| Compound | System | Method | Remark | Result |
|---|---|---|---|---|
| bare a-InGaZnO₄ surface | O atom (bonded to C and Si; O-C 1.41 Å, O-Si 1.69 Å) of intact adsorbed Si(OEt)4, coverage = 0.86/nm2 | r2SCAN+rVV10 | one small patch, and a learned potential made the glass; at best metastable, as a reacted form is lower | Δz above the uppermost heavy atom of the adsorbate-free surface 1.6 Å |
| atomic H adsorbed on α-cristobalite SiO2(101) with 4.9 Si-CH3 per nm² | adsorbate loading of 0.61 per nm² | r2SCAN+rVV10 | at best metastable, as a reacted form is lower in r2SCAN+rVV10 | E_def,surf 0.00 eV; adsorbate-surface interaction energy E_int at the adsorbed geometry -0.10 eV; nonlocal dispersion component of E_ads -0.04 eV; zero-point vibrational energy difference upon adsorption 0.04 eV; highest-frequency harmonic mode of the adsorbate 262 1/cm |
| hydroxylated monoclinic HfO2(-111), with 2.3 terminal OH and 2.3 bridging OH per nm² | C atom (bonded to 2 H, C and Al; C-C 1.54 Å, C-Al 2.01 Å) of intact adsorbed AlEt3, coverage 0.76 per nm² | HSE06 ΔSCF on r2SCAN+rVV10 geometries | its lab check passed, but had no case like this; a bond of the surface opens | BE(C 1s) relative to E_vac of the surface prior to adsorption (single-line experimental calibration) 288.18 eV |